{"formula": "beta-HfMo2O8", "sg": "C2/c", "xc": "DFT-r2SCAN", "shear modulus [GPa]": 48, "Young's modulus [GPa]": 126}
{"formula": "K4SnS4", "sg": "P-43n", "xc": "r²SCAN+rVV10", "shear modulus [GPa]": 10, "Young's modulus [GPa]": 27}
{"formula": "Ni2PtGa", "sg": "Cmcm", "xc": "DFT-r2SCAN", "shear modulus [GPa]": 64, "Young's modulus [GPa]": 174}
{"formula": "SrBiGe(OH)Se3", "sg": "C2/m", "xc": "r²SCAN+rVV10", "shear modulus [GPa]": 17, "Young's modulus [GPa]": 44}
{"formula": "LiMoO2", "sg": "Pmmn", "xc": "r²SCAN+U", "shear modulus [GPa]": 66, "Young's modulus [GPa]": 166}
{"formula": "GaAl12", "sg": "R-3", "xc": "DFT-r2SCAN", "shear modulus [GPa]": 36, "Young's modulus [GPa]": 96}
{"formula": "Fe5Co2Ga", "sg": "P4/mmm", "xc": "DFT-r2SCAN", "shear modulus [GPa]": 68, "Young's modulus [GPa]": 181}
{"formula": "NbV2C2", "sg": "R-3m", "xc": "DFT-r2SCAN", "shear modulus [GPa]": 132, "Young's modulus [GPa]": 335}
{"formula": "ScMn6Sn6", "sg": "P6/mmm", "xc": "DFT-r2SCAN", "shear modulus [GPa]": 50, "Young's modulus [GPa]": 119}
{"formula": "Ti3Pt7Cu4", "sg": "Cmmm", "xc": "DFT-r2SCAN", "shear modulus [GPa]": 99, "Young's modulus [GPa]": 258}
{"formula": "NaSc9N9", "sg": "P4/mmm", "xc": "DFT-r2SCAN", "shear modulus [GPa]": 107, "Young's modulus [GPa]": 255}
{"formula": "Li4BeAl6SiO8N4", "sg": "Pmn2_1", "xc": "r²SCAN+rVV10", "shear modulus [GPa]": 77, "Young's modulus [GPa]": 193}
{"formula": "CsSbN2", "sg": "Pbca", "xc": "r²SCAN+rVV10", "shear modulus [GPa]": 31, "Young's modulus [GPa]": 82}
{"formula": "Zr5Ta4C5N4", "sg": "R-3m", "xc": "DFT-r2SCAN", "shear modulus [GPa]": 185, "Young's modulus [GPa]": 456}
{"formula": "Be2BPN4", "sg": "Pc", "xc": "DFT-r2SCAN", "shear modulus [GPa]": 236, "Young's modulus [GPa]": 547}
{"formula": "CsPt8Si8", "sg": "C2/m", "xc": "DFT-r2SCAN", "shear modulus [GPa]": 50, "Young's modulus [GPa]": 132}
{"formula": "Cu12Ni2SiTe12", "sg": "P1", "xc": "DFT-PBEsol", "shear modulus [GPa]": 10, "Young's modulus [GPa]": 28}
{"formula": "Cs7GeAs7S15", "sg": "P1", "xc": "r²SCAN+rVV10", "shear modulus [GPa]": 5, "Young's modulus [GPa]": 14}
{"formula": "PdRhSe2S2", "sg": "Pca2_1", "xc": "DFT-r2SCAN", "shear modulus [GPa]": 22, "Young's modulus [GPa]": 58}
{"formula": "Ti30N31", "sg": "P3m1", "xc": "DFT-r2SCAN", "shear modulus [GPa]": 197, "Young's modulus [GPa]": 483}
{"formula": "Yb6Cu22Zn", "sg": "Fm-3m", "xc": "DFT-r2SCAN", "shear modulus [GPa]": 43, "Young's modulus [GPa]": 111}
{"formula": "CsHf2Te3Se", "sg": "P2_1/m", "xc": "DFT (LDA)", "shear modulus [GPa]": 16, "Young's modulus [GPa]": 41}
{"formula": "Lu4ZrN4", "sg": "C2/m", "xc": "DFT-r2SCAN", "shear modulus [GPa]": 122, "Young's modulus [GPa]": 293}
{"formula": "Zn5BeGa2Al10O24", "sg": "C2", "xc": "DFT-r2SCAN", "shear modulus [GPa]": 109, "Young's modulus [GPa]": 280}